compound & case & theory & CQ(¹¹B) [MHz] & net spin within the atom's Voronoi cell [electrons] \\
\hline
hexagonal BN & Be–C complex (Be_B–C_N), at the measured lattice, charge +1, spin 1/2, about Cs symmetry, nucleus: B with 2 N at 1.43 to 1.44 Å and 1 C at 1.53 Å, 2.94 Å from the atom with the most spin, mean of 2 alike & r2SCAN on HSE06 geometries & 4.02 & 0.002 \\